First-principles data

The (C_O–Zn_Al) defect complex in sapphire (Al2O3) (charge 0, spin 1/2, about C1 symmetry, nucleus: C with 1 O at 1.57 Å and 3 Al at 1.94 to 2.04 Å, part of the defect and with the most spin) was studied in HSE (remark: this charge is never the stable one), where its ¹³C Fermi contact term a equals 65.6 MHz, its dipolar part of the ¹³C hyperfine interaction, (A∥ − A_iso)/2 equals 71.2 MHz, its spin density integrated over the atom's Voronoi cell equals 0.685 electrons, its N_s↑ − N_s↓ in the atom's PAW sphere equals 0.022 electrons and its atomic p spin population ρ_p (PAW sphere) equals 0.381 electrons. Within r²SCAN+rVV10, Ir_2 supported on Si(100)(2×1)-Cl, two Cl per dimer (one on each dimer atom) (putative global minimum, including any reaction with the surface) (remark: this method missed its lab check; an atom lies within the surface; the lowest form lies wholly beneath the top layer; it reacts with the surface, and a lower structure may well be missing) is found to have an energy gain per atom on clustering of isolated adatoms (positive if clustering is favorable) of 0.75 eV and a formation energy per atom relative to the bulk metal of 0.90 eV. Within LAK on r²SCAN geometries, an O atom (bonded to 2 In and 2 Zn; to 1 In, 1 Ga and 2 Zn without the defect; 3.17 Å from the defect) at an O vacancy with one H 4.2 Å away (charge -1; as H on metal; the missing O was bonded to 2 In and 1 Zn; the metals nearest to the vacant site are In at 1.6 Å, In at 1.8 Å, Zn at 2.2 Å, Zn at 2.6 Å and In at 3.4 Å) in amorphous InGaZnO4 of low density (5.24 g/cm³) (remark: such values missed their lab check; a learned potential made the glass; metals trap two of the electrons, and in HSE06 such forms are almost never as stable as charge +1) is found to have a ¹⁷O quadrupole coupling constant (C_Q) of 2.26 MHz. A Zn atom (bonded to 4 O; 3.36 Å from the defect) at an O vacancy with one H 3.4 Å away (charge +1; as H on metal; the missing O was bonded to 2 Ga and 1 Zn; the metals nearest to the vacant site are Ga at 1.7 Å, Ga at 2.0 Å, Zn at 2.1 Å, Ga at 3.3 Å and Zn at 3.4 Å) in a-GaZnO (Ga:Zn = 2:1) was studied in r²SCAN (remark: such values missed their lab check; a learned potential made the glass), where its ⁶⁷Zn C_Q equals -26.5 MHz and its electric-field-gradient (EFG) asymmetry η equals 0.31. Within GGA-PBEsol, polar orthorhombic (Pca21) Hf0.5Zr0.5O2 (clamped to the polar phase's (011) plane at +1% biaxial strain, in its own lowest orientation, one quasi-random Hf16Zr16O64 cell) (remark: not checked against measurements) is found to have a relative energy with respect to the ferroelectric Pca2_1 film of 0.0 meV per formula unit. Within LAK on r²SCAN geometries, an O atom (bonded to 3 Ga and 1 Zn; 3.32 Å from the defect) at an O vacancy (charge +2; the missing O was bonded to 2 Ga and 1 Zn; nearest metals Zn at 1.8 Å, Ga at 2.0 Å, Ga at 2.4 Å, Ga at 3.0 Å and Zn at 3.2 Å) in a-GaZnO (Ga:Zn = 1:1) (remark: such values missed their lab check; a learned potential made the glass) is found to have a ¹⁷O quadrupole coupling constant (C_Q) of 2.68 MHz. Within rev-vdW-DF2//r²SCAN+rVV10, the reaction N-H* + Al2Me6 → N-Al2Me5* + CH4 (first ligand exchange) on β-Si3N4(0001) with NH2 at 6.0 × 10¹⁴ cm⁻² and NH at 6.0 × 10¹⁴ cm⁻² (computational cell spanning 1.50 nm^2) (remark: not checked against measurements; a bond of the adsorbed molecule has already changed) is found to have an adsorption energy prior to reaction (negative values indicate binding) of -1.03 eV. Within r²SCAN+rVV10, wurtzite-type AlN with beryllium substituted on 8.33% and germanium on 8.33% of the cation sites (no applied stress, one quasirandom Al40Be4Ge4N48 supercell, lowest-energy route found for polarity inversion of 48 f.u., path unconstrained) (remark: not checked against measurements) is found to have a ferroelectric switching energy barrier of 85.1 meV per formula unit. Within rev-vdW-DF2, gaseous V(S2CNEt2)2O (from the P21/c crystal, 4 f.u. per primitive cell) is found to have a total dipole moment μ_tot of 6.35 D, a mean V–O bond distance of 1.595 angstrom and a mean V–S bond distance of 2.416 angstrom. The ligand transfer F* + B(NMe2)3 → NMe2* + BF(NMe2)2, which hands NMe2 to a top Ga atom (originally bonded to 3 F and 2 O) on fluorinated β-Ga2O3(010), with 11.6 F per nm² (1.37 nm² cell) was studied in r²SCAN+rVV10 (remark: the surface is metastable, as it has a lower form), where its N-Ga distance of the newly formed bond in the product equals 2.06 angstrom. SiH3 on NiSi(111), Ni/Si-terminated, precovered with EtCp at 1.9 nm⁻² (periodic surface cell of 1.54 square nanometres) was studied in rev-vdW-DF2 (remark: this method missed its lab check on clean surfaces; the clean surface's cell may differ in width), where its adsorption energy penalty vs. the clean surface (positive = weaker binding) equals 0.01 eV. Within r²SCAN, α-Ga2O3:Ce (R-3c) with 1.56% of Ga replaced by Ce (6.5 × 10^20 cm^-3) (periodically repeated neutral dopants, lattice constants fixed at the undoped r2SCAN values, no SOC) (remark: not checked against measurements; dopant states pin the Fermi level, so the carrier count is an estimate) is found to have a cell volume times rms matrix element of the dopant potential between conduction states separated by 0.59 Å⁻¹ and lying 1.04 eV from the band edge of 30 eV Å³. The ligand transfer F* + Hacac → acac* + HF, which hands acac to a top Zn atom (originally bonded to 5 F) on ZnF2(110) (1.65 nm² cell) was studied in RPBE//r²SCAN+rVV10 (remark: not checked against measurements), where its pre-reaction adsorption energy, negative for a bound state equals -0.14 eV, its reaction energy to the adsorbed products, referenced to the separated reactants, excluding desorption equals 0.75 eV and its reaction energy from the separated reactants to the separated products, in the surface's lowest form found equals 0.48 eV. an N vacancy with added H near the interface of Si3N4 on Si(001) (2.1 Å into the amorphous Si3N4 from interface 1) was studied in HSE (remark: one site in one model; a lower state of another sort isn't counted; not checked against measurements), where its energy gain on capture of a free H atom (positive if bound) without change of the charge state +1 equals 2.10 eV. Within r²SCAN+rVV10, a 5-atom Al cluster on bare C54-TiSi2(001) (lowest-energy non-flat-lying structure) (remark: the thin slab distorts; the surface is metastable, as it has a lower form) is found to have a minimum Al–Al distance within the cluster of 2.54 angstrom, a distance to the nearest surface Si atom of 2.40 angstrom, a Hirshfeld net spin population N↑ − N↓ of the cluster of 0.0 μB and a cluster adhesion energy referenced to the unrelaxed gas-phase cluster in its supported shape (positive means bound) of 9.55 eV. Within ωB97M-V/SMD//B3LYP-D4, the aqueous cleavage of the Si-O bond of Si(OH)3-OAl(OH)3⁻ (a cluster model of a silicate of Al) by H3PO4 (3 further explicit waters, etchant at 1 mol/L, associative path) (remark: this method missed its lab check; includes the metal's uptake of water; the metal may hold too few waters; forms with a further bridge, which can be much lower, were left out) is found to have a TS1 electronic energy relative to the free reactants (Si-O bond forms) of -55.6 kJ mol⁻¹ and a ΔE_elec of the first intermediate (adduct) vs. separated reactants of -57.7 kJ mol⁻¹.